First-principles data

We ran PBEsol on Ni3As2O8 in P-1, No. 2 and found that its bulk elastic modulus is 97 GPa.

When B2CSe in I-42d is calculated with LDA, the bulk elastic modulus is 210 GPa.

We ran SevenNet-0 (machine-learned potential) on chalcopyrite LiGaSe2 and found that its bulk elastic modulus is 32 GPa.

We ran PET-OMat-S (machine-learned potential) on RhCu2Al in P4mm, No. 99 and found that its bulk elastic modulus is 157 GPa.

We ran PBEsol on In4PSb3 in R3m, No. 160 and found that its bulk elastic modulus is 47 GPa.

When Mo3WO8 in Pm-3m is calculated with PBEsol, the bulk elastic modulus is 297 GPa.

When NaLi3Te2 in P-4m2 is calculated with PBEsol, the bulk elastic modulus is 25 GPa.

When ScGeS in P4/nmm, No. 129 is calculated with r²SCAN, the bulk elastic modulus is 93 GPa.

When Ti6HfAl in P-6m2, No. 187 is calculated with HSE06, the bulk elastic modulus is 121 GPa.

We ran r²SCAN on Lu6In2O in Fm-3m, No. 225 (remark: doubtful: the result may have an error that comes from the set-up or the analysis) and found that its bulk elastic modulus is 75 GPa.

When SrVNO2 in P4mm, No. 99 is calculated with PET-OMAD-S (machine-learned potential), the bulk elastic modulus is 102 GPa.

When BaSr2MgO in P4/mmm is calculated with HSE06, the bulk elastic modulus is 30 GPa.

We ran HSE06 on Mo2Zn in P-3m1 and found that its bulk elastic modulus is 217 GPa.

We ran PBEsol on Cs2SnCd2Te4 in C2/m, No. 12 and found that its bulk elastic modulus is 21 GPa.

We ran PBEsol on LuIrF6 in R-3, No. 148 and found that its bulk elastic modulus is 10 GPa.

We ran MACE-MPA-0 (machine-learned potential) on SrLa2SnO6 in R3, No. 146 and found that its bulk elastic modulus is 101 GPa.